| Formula | Symmetry | System | Theory | Average volume per atom [Å^3/atom] |
|---|---|---|---|---|
| monoclinic CdSc₂In | C2/m | - | PET-OMat-S (machine-learned potential) | 22 |
| monoclinic Na₂ThBr₅Cl | Cm | - | r²SCAN+D3(BJ) | 32 |
| AgBrCl | P21/m | +2% uniaxial strain along [010] | HSE06+D3(BJ) | 25 |
| hexagonal ScAl₂ | P6/mmm | - | MS0 | 19 |
| rhombohedral Lu₂GaTe | R3̄m | - | optB88-vdW | 26 |
| monoclinic ZnN₆ | C2 | - | HISS+SOC | 15 |
| Sr2YScPt4Zn2 | C222 | - | r²SCAN | 22 |
| tetragonal Cu₆S₂Se | I4/mmm | - | OFR2 | 15 |